Computed values

* Pt3STe3Se2 (R3, #146): DFT-r2SCAN (remark: doubtful: it includes the strain energy of another functional's geometry) mixing energy relative to Pt3SSe5 and Pt3STe5 in the R3 structure 14.56 meV/atom